1. Np3Se4 [I-43d]: r2SCAN meta-GGA sizes of spin moments (with spin-orbit coupling, Np) 3.76 μB, net spin moment (with spin-orbit coupling) 12.61 μB per formula unit
2. BaSrAs6 [Cm]: r²SCAN+rVV10 states at the Fermi level per eV per atom of its element (Ba 5d) 0.033, states at the Fermi level per eV per atom of its element (Sr 4d) 0.031, states at the Fermi level per eV per atom of its element (As 4s) 0.006, states at the Fermi level per eV per atom of its element (As 4p) 0.061
3. ordered Rb$_{1.5}$K$_{0.5}$TlCl$_3$ [C2/m]: r²SCAN+rVV10 shifted to the HSE06 gap refractive index at long wavelengths 1.72, electronic permittivity 2.95, refractive index at 589 nm 1.75, birefringence at long wavelengths 0.005, birefringence at 589 nm 0.006, Abbe number 29
4. AlV$_4$Te$_8$ [F$\bar{4}$3m]: r²SCAN+rVV10 volume 26 Å³ per atom
5. MnTi$_2$S$_6$ [P$\bar{3}$m1]: HSE06 hybrid DFT calculated least direct gap 1.10 eV
6. YIn$_2$ [I4$_1$/amd]: r2SCAN meta-GGA reflectance (450 nm) 60 %, reflectance (550 nm) 63 %, reflectance (633 nm) 64 %, reflectance (650 nm) 65 %
7. Y$_3$Mg$_2$Sb$_3$O$_{14}$ [R$\bar{3}$m]: r2SCAN meta-GGA distance to the next valence band 0.00 eV
8. Ca$_2$Ni$_3$Zn [P6$_3$/mmc]: r2SCAN meta-GGA field gradient Vzz (Ca) -0.23 ×10²¹ V/m², field gradient's asymmetry (Ca) 0.00, quadrupole coupling size (Ca) 0.222 MHz, highest NQR line (Ca) 0.048 MHz, field gradient Vzz (Ni) -3.23 ×10²¹ V/m², field gradient's asymmetry (Ni) 0.10
9. Ca$_2$AgSn$_3$ [Cm]: r2SCAN meta-GGA mean Bader basin volume (Ca) 15.6 Å³, mean Bader basin volume (Ag) 26.8 Å³, mean Bader basin volume (Sn) 33.6 Å³
10. C$_7$H$_8$ClCuN$_3$O$_2$ [P$\bar{1}$]: r²SCAN+rVV10 shifted to the HSE06 gap refractive index at long wavelengths 1.79, electronic permittivity 3.20, refractive index at 589 nm 1.83, birefringence at long wavelengths 0.389, birefringence at 589 nm 0.439, Abbe number 23
11. SrAl2Sn2 [I4/mmm]: r2SCAN meta-GGA resistivity times mean free path along worst axis 37.5 ×10⁻¹⁶ Ω m²
12. La$_3$Cu$_7$Si$_4$ [C2/m]: r2SCAN meta-GGA states at the Fermi level per eV per atom of its element (La 5d) 0.63, states at the Fermi level per eV per atom of its element (La 4f) 0.067, states at the Fermi level per eV per atom of its element (Cu 3d) 0.095, states at the Fermi level per eV per atom of its element (Si 3p) 0.34
13. Ag₃RuCl₈ [R3̄m, #166]: r²SCAN+rVV10 nearest neighbours (Ru–Cl) 2.33 Å, nearest neighbours (Ag–Cl) 2.50 Å
14. TlWBr$_6$ [C2/c]: HSE06 hybrid DFT calculated band gap 1.2 eV
15. Ba7Fe5Ge2O20 [R-3m]: HSE06 hybrid DFT calculated band gap 0.0 eV
16. Ag$_2$Zr(SeO$_3$)$_2$F$_2$ [Cmce]: r2SCAN meta-GGA field gradient Vzz (Zr) -1.97 ×10²¹ V/m², field gradient's asymmetry (Zr) 0.13, quadrupole coupling size (Zr) 8.38 MHz, highest NQR line (Zr) 2.51 MHz
17. Tl$_3$ScPu$_2$Te$_6$ [C2/m]: r²SCAN+rVV10 shifted to the HSE06 gap refractive index at long wavelengths 3.06, electronic permittivity 9.37, refractive index at 589 nm 3.50, birefringence at long wavelengths 0.073, birefringence at 589 nm 0.223, onset of direct absorption at 1 per μm 1.49 eV
18. Al$_3$Cm$_3$Si$_3$O$_{12}$N$_2$ [C2]: r2SCAN meta-GGA net spin moment (with spin-orbit coupling) 6.84 μB per formula unit
19. SrCu$_4$In$_2$ [I4/mcm]: r2SCAN meta-GGA volume 19 Å³ per atom
20. CaBiO$_2$Br [P2$_1$/m]: r²SCAN shifted to the HSE06 gap onset of direct absorption at 1 per μm 4.88 eV, calculated onset above band gap 0.36 eV, onset of direct absorption at 10 per μm 5.13 eV, direct absorption at 589 nm 0.00 per μm, efficiency of an ideal solar cell 0.5 μm thick by direct absorption 0.0 %
21. CaAg$_2$GeS$_4$ [I222]: r2SCAN meta-GGA formation energy -0.8 eV per atom
22. NaBaScSi$_2$O$_7$ [P2$_1$/m]: r2SCAN meta-GGA mean Bader charge (Na) 0.90 e, mean Bader charge (Ba) 1.63 e, mean Bader charge (Sc) 2.17 e, mean Bader charge (Si) 3.31 e, mean Bader charge (O) -1.62 e
23. Sc2NiCuC [P4/mmm]: r2SCAN meta-GGA permittivity at 633 nm (ε1) 3.0, permittivity at 633 nm (ε2) 15
24. ordered AgI$_{0.5}$Cl$_{0.5}$ [I$\bar{4}$2d]: r²SCAN+rVV10 shifted to the HSE06 gap calculated onset above band gap 0.03 eV, onset of direct absorption at 10 per μm 4.19 eV, direct absorption at 589 nm 0.00 per μm, efficiency of an ideal solar cell 0.5 μm thick by direct absorption 11.1 %
25. HfZrTiNiPd$_3$As$_4$ [Pm]: r2SCAN meta-GGA electrons per atom (filled shells, As 4p) 3.8, band centre from the Fermi level (filled shells, As 4p) -4.19 eV
26. MgHf$_5$Ir$_6$ [Immm]: r2SCAN meta-GGA mean interband ε2 from 800 to 2500 nm 24
27. Ti3AuO [Pm-3m]: r2SCAN meta-GGA permittivity at 633 nm (ε1) 1.4, permittivity at 633 nm (ε2) 21
28. Li2SnCl6 [P-31m]: r²SCAN+SOC valence spin splitting 0.00 meV, valence spin splitting coefficient α 0.00 eV Å, conduction spin splitting 0.00 meV, conduction spin splitting coefficient α 0.00 eV Å
29. Nb2VSn [P42/mmc]: r2SCAN meta-GGA states at Fermi level with spin-orbit coupling 1.31 per eV per atom
30. Au$_2$TaAl [P4mm]: r2SCAN meta-GGA resistivity times mean free path along worst axis 22.5 ×10⁻¹⁶ Ω m²
31. Cs3AuS2 [R-3c]: r²SCAN+SOC r2SCAN gap with the coupling 2.55 eV
32. MgHfNiCu [F$\bar{4}$3m]: r2SCAN meta-GGA electrons per atom (filled shells, Hf 5d) 3.5, band centre from the Fermi level (filled shells, Hf 5d) -2.36 eV, electrons per atom (filled shells, Ni 3d) 8.9, band centre from the Fermi level (filled shells, Ni 3d) -1.94 eV, electrons per atom (filled shells, Cu 3d) 9.7, band centre from the Fermi level (filled shells, Cu 3d) -3.57 eV